Simulation summary

At the scalar-relativistic MP2 level, an isolated Ta⁰–Pb⁰ atom pair (lowest electronic state found, relative to the separated-atom limit) (remark: not checked against measurements; lacks spin-orbit coupling, which matters here) shows a potential energy of interaction with the atoms 1.2 Å apart of 142.9 eV, a potential energy of interaction with the atoms 1.3 Å apart of 94.11 eV, a potential energy of interaction with the atoms 1.4 Å apart of 62.08 eV, a potential energy of interaction with the atoms 1.5 Å apart of 40.85 eV, a potential energy of interaction with the atoms 1.8 Å apart of 10.29 eV and a potential energy of interaction with the atoms 2 Å apart of 2.506 eV.